DFT results

| Crystal | Space group | Case | Method | Remark | Distance between B and its closest neighboring atom at the core, charge -1 [Å] | net atomic charge of B at the dislocation core from Löwdin population analysis, charge state -1 [e] | Distance r from the core center, most stable site, charge state -1 [Å] | Percentage excess in Voronoi volume, in the pristine core, at its preferred site in charge state -1 [%] |
|---|---|---|---|---|---|---|---|---|
| Si | Fd-3m | B on Si's site at the Lomer edge dislocation, Burgers vector 1/2⟨110⟩, line along ⟨110⟩, glide plane (001), core structure: 5/7 ring, one defect per 15.4 Å of line | r2SCAN | the crystal between the cell's cores is strongly sheared | 1.98 | -0.86 | 4.0 | -10.9 |